First-principles data

With HISS, we obtain for Co₄La₂MgZn in #38 (remark: doubtful: it relaxed to a cell whose proportions differ from the given one's by over 8%) a net moment of 0.91 μB per atom.
Calculations on PbLiSeF in P4/nmm with DFT (LDA) yield a bulk modulus of 60 GPa.
With SCAN+rVV10, we obtain for CuGeTm in #186 a density of states within about 0.2 eV of the Fermi level of 1.658 states/eV per atom, a spin polarisation near the Fermi level of -89.44 % and a largest spin moment on one atom of 1.733 μB.
Calculations on Ti3Si5C8 in P3m1 with DFT-HSE06 yield a calculated smallest direct gap of 1.460 eV.